First-principles data

Compound & System & Theory & Kinetic energy of the TiH along the normal (at 8.8 fs) [eV] & Kinetic energy of the TiH along the normal (at 18.97 fs) [eV] & Kinetic energy of the TiH along the normal (at 29.24 fs) [eV] & Kinetic energy of the TiH along the normal (at 42.74 fs) [eV] & Kinetic energy of the TiH along the normal (at 59.24 fs) [eV] & Kinetic energy of the TiH along the normal (at 78.74 fs) [eV] \\
\hline
initially clean TiN(100) with 5.6 H atoms added per nm² & recoil ejection of TiH from the surface, kick along the outward normal to the group TiH as a whole, which has 4 Ti-N and 1 Ti-H bonds to the surface and whose Ti lies 2.19 Å below the highest atom, 0.71 nm² cell at 0 K, one trajectory after a recoil of 8.847 eV & r2SCAN molecular dynamics & 8.00 & 6.27 & 4.59 & 2.90 & 1.84 & 1.30 \\